Calculated properties

| Formula | Symmetry | System | Method | Result |
|---|---|---|---|---|
| BaSrCuSi | R3m, No. 160 | - | DFT-r2SCAN | resistivity at 300 K of a square wire 8 nm wide in r2SCAN, with any correction for spin-orbit coupling 54.0 μΩ cm; Drude lifetime of the electrons at 300 K 14.4 fs; phonon-limited resistivity at 77 K by Ziman's formula in r2SCAN, with any correction for spin-orbit coupling 7.59 μΩ cm; plasma energy in r2SCAN 2.79 eV; rise of the phonon-limited resistivity with temperature at 300 K in r2SCAN, with any correction for spin-orbit coupling 0.359 % per K; ratio of the highest to the lowest resistivity by direction in r2SCAN, with any correction for spin-orbit coupling 3.16 |
| Sr2Pd2Cd | Immm | spin-orbit: if heavy | DFT-r2SCAN | resistivity at 300 K of a square wire 8 nm wide in r2SCAN, with any correction for spin-orbit coupling 18.1 μΩ cm |
| Cu₄Zn₃Ga₂ | R-3m, No. 166 | - | DFT-r2SCAN | resistivity at 300 K of a square wire 8 nm wide in r2SCAN, with any correction for spin-orbit coupling 17.0 μΩ cm; Drude lifetime of the electrons at 300 K in r2SCAN, with any correction for spin-orbit coupling 10.8 fs; phonon-limited resistivity at 77 K by Ziman's formula in r2SCAN, with any correction for spin-orbit coupling 1.31 μΩ cm; plasma energy in r2SCAN, with any correction for spin-orbit coupling 8.04 eV; rise of the phonon-limited resistivity with temperature at 300 K 0.352 % per K; ratio of the highest to the lowest resistivity by direction in r2SCAN, with any correction for spin-orbit coupling 1.25 |
| Y3InN2 | P63/mmc | - | DFT-r2SCAN | resistivity at 300 K of a square wire 8 nm wide in r2SCAN, with any correction for spin-orbit coupling 35.9 μΩ cm; Drude lifetime of the electrons at 300 K in r2SCAN, with any correction for spin-orbit coupling 9.2 fs; phonon-limited resistivity at 77 K by Ziman's formula in r2SCAN, with any correction for spin-orbit coupling 6.90 μΩ cm; plasma energy in r2SCAN, with any correction for spin-orbit coupling 3.89 eV; rise of the phonon-limited resistivity with temperature at 300 K 0.360 % per K; ratio of the highest to the lowest resistivity by direction in r2SCAN, with any correction for spin-orbit coupling 16.02 |
| LiMgIn | P63/mmc | - | DFT-r2SCAN | resistivity at 300 K of a square wire 8 nm wide in r2SCAN, with any correction for spin-orbit coupling 26.1 μΩ cm; Drude lifetime of the electrons at 300 K in r2SCAN, with any correction for spin-orbit coupling 8.5 fs; phonon-limited resistivity at 77 K by Ziman's formula in r2SCAN, with any correction for spin-orbit coupling 2.72 μΩ cm; plasma energy in r2SCAN, with any correction for spin-orbit coupling 6.39 eV; rise of the phonon-limited resistivity with temperature at 300 K in r2SCAN, with any correction for spin-orbit coupling 0.356 % per K; ratio of the highest to the lowest resistivity by direction 1.05 |
| YPd₇As₂ | I4/mmm, No. 139 | - | DFT-r2SCAN | resistivity at 300 K of a square wire 8 nm wide in r2SCAN, with any correction for spin-orbit coupling 41.8 μΩ cm; Drude lifetime of the electrons at 300 K in r2SCAN, with any correction for spin-orbit coupling 11.8 fs; phonon-limited resistivity at 77 K by Ziman's formula in r2SCAN, with any correction for spin-orbit coupling 5.04 μΩ cm; plasma energy in r2SCAN, with any correction for spin-orbit coupling 3.94 eV; rise of the phonon-limited resistivity with temperature at 300 K in r2SCAN, with any correction for spin-orbit coupling 0.351 % per K; ratio of the highest to the lowest resistivity by direction in r2SCAN, with any correction for spin-orbit coupling 1.24 |
| Ti₃GaC₂ MAX phase | - | - | DFT-r2SCAN | resistivity at 300 K of a square wire 8 nm wide in r2SCAN, with any correction for spin-orbit coupling 25.4 μΩ cm; Drude lifetime of the electrons at 300 K in r2SCAN, with any correction for spin-orbit coupling 20.0 fs; phonon-limited resistivity at 77 K by Ziman's formula 2.39 μΩ cm; plasma energy in r2SCAN, with any correction for spin-orbit coupling 3.58 eV; rise of the phonon-limited resistivity with temperature at 300 K in r2SCAN, with any correction for spin-orbit coupling 0.414 % per K; ratio of the highest to the lowest resistivity by direction in r2SCAN, with any correction for spin-orbit coupling 5.18 |
| Cu3BSe4 | I-42m | - | DFT-r2SCAN | resistivity at 300 K of a square wire 8 nm wide in r2SCAN, with any correction for spin-orbit coupling 51.6 μΩ cm; Drude lifetime of the electrons at 300 K 15.7 fs; phonon-limited resistivity at 77 K by Ziman's formula in r2SCAN, with any correction for spin-orbit coupling 5.37 μΩ cm; plasma energy in r2SCAN 3.10 eV; rise of the phonon-limited resistivity with temperature at 300 K in r2SCAN, with any correction for spin-orbit coupling 0.374 % per K; ratio of the highest to the lowest resistivity by direction in r2SCAN, with any correction for spin-orbit coupling 1.31 |
| YGa3 | P63/mmc | - | DFT-r2SCAN | resistivity at 300 K of a square wire 8 nm wide in r2SCAN, with any correction for spin-orbit coupling 16.4 μΩ cm; Drude lifetime of the electrons at 300 K in r2SCAN, with any correction for spin-orbit coupling 12.0 fs; phonon-limited resistivity at 77 K by Ziman's formula in r2SCAN, with any correction for spin-orbit coupling 3.17 μΩ cm; plasma energy in r2SCAN, with any correction for spin-orbit coupling 4.62 eV; rise of the phonon-limited resistivity with temperature at 300 K in r2SCAN, with any correction for spin-orbit coupling 0.357 % per K; ratio of the highest to the lowest resistivity by direction in r2SCAN, with any correction for spin-orbit coupling 2.72 |
| Mg5VRh6 | Cmmm | - | DFT-r2SCAN | resistivity at 300 K of a square wire 8 nm wide in r2SCAN, with any correction for spin-orbit coupling 19.7 μΩ cm; Drude lifetime of the electrons at 300 K in r2SCAN, with any correction for spin-orbit coupling 19.9 fs; phonon-limited resistivity at 77 K by Ziman's formula in r2SCAN, with any correction for spin-orbit coupling 1.59 μΩ cm; plasma energy in r2SCAN, with any correction for spin-orbit coupling 4.79 eV; rise of the phonon-limited resistivity with temperature at 300 K in r2SCAN, with any correction for spin-orbit coupling 0.366 % per K; ratio of the highest to the lowest resistivity by direction 1.19 |
| Pd₂Zn | Pnma, No. 62 | spin-orbit: if heavy | DFT-r2SCAN | resistivity at 300 K of a square wire 8 nm wide in r2SCAN, with any correction for spin-orbit coupling 12.5 μΩ cm |
| ZrVP | Pnma, No. 62 | - | DFT-r2SCAN | resistivity at 300 K of a square wire 8 nm wide in r2SCAN, with any correction for spin-orbit coupling 65.9 μΩ cm; Drude lifetime of the electrons at 300 K in r2SCAN, with any correction for spin-orbit coupling 15.3 fs; phonon-limited resistivity at 77 K by Ziman's formula in r2SCAN, with any correction for spin-orbit coupling 3.77 μΩ cm; plasma energy in r2SCAN, with any correction for spin-orbit coupling 2.73 eV; rise of the phonon-limited resistivity with temperature at 300 K in r2SCAN, with any correction for spin-orbit coupling 0.403 % per K; ratio of the highest to the lowest resistivity by direction in r2SCAN, with any correction for spin-orbit coupling 1.22 |
| Sc4GaS3 | I4/mmm | - | DFT-r2SCAN | resistivity at 300 K of a square wire 8 nm wide in r2SCAN, with any correction for spin-orbit coupling 51.1 μΩ cm; Drude lifetime of the electrons at 300 K 17.9 fs; phonon-limited resistivity at 77 K by Ziman's formula in r2SCAN, with any correction for spin-orbit coupling 2.36 μΩ cm; plasma energy in r2SCAN 3.39 eV; rise of the phonon-limited resistivity with temperature at 300 K in r2SCAN, with any correction for spin-orbit coupling 0.391 % per K; ratio of the highest to the lowest resistivity by direction in r2SCAN, with any correction for spin-orbit coupling 1.02 |
| Y₃Mg₂Pd₃ | P6₃/mcm, No. 193 | - | DFT-r2SCAN | resistivity at 300 K of a square wire 8 nm wide in r2SCAN, with any correction for spin-orbit coupling 87.9 μΩ cm; Drude lifetime of the electrons at 300 K in r2SCAN, with any correction for spin-orbit coupling 9.8 fs; phonon-limited resistivity at 77 K by Ziman's formula in r2SCAN, with any correction for spin-orbit coupling 13.49 μΩ cm; plasma energy in r2SCAN, with any correction for spin-orbit coupling 2.70 eV; rise of the phonon-limited resistivity with temperature at 300 K 0.348 % per K; ratio of the highest to the lowest resistivity by direction in r2SCAN, with any correction for spin-orbit coupling 1.06 |
| Ni₅Si₃ | P6₃/mcm, No. 193 | - | DFT-r2SCAN | resistivity at 300 K of a square wire 8 nm wide in r2SCAN, with any correction for spin-orbit coupling 34.8 μΩ cm; Drude lifetime of the electrons at 300 K 11.8 fs; phonon-limited resistivity at 77 K by Ziman's formula in r2SCAN, with any correction for spin-orbit coupling 5.06 μΩ cm; plasma energy in r2SCAN 3.65 eV; rise of the phonon-limited resistivity with temperature at 300 K in r2SCAN, with any correction for spin-orbit coupling 0.366 % per K; ratio of the highest to the lowest resistivity by direction in r2SCAN, with any correction for spin-orbit coupling 1.84 |
| Mg₁₆CdAl₁₂ | I-43m, No. 217 | - | DFT-r2SCAN | resistivity at 300 K of a square wire 8 nm wide in r2SCAN, with any correction for spin-orbit coupling 38.8 μΩ cm; Drude lifetime of the electrons at 300 K in r2SCAN, with any correction for spin-orbit coupling 14.3 fs; phonon-limited resistivity at 77 K by Ziman's formula in r2SCAN, with any correction for spin-orbit coupling 2.08 μΩ cm; plasma energy in r2SCAN, with any correction for spin-orbit coupling 4.63 eV; rise of the phonon-limited resistivity with temperature at 300 K in r2SCAN, with any correction for spin-orbit coupling 0.379 % per K; ratio of the highest to the lowest resistivity by direction in r2SCAN, with any correction for spin-orbit coupling 1.00 |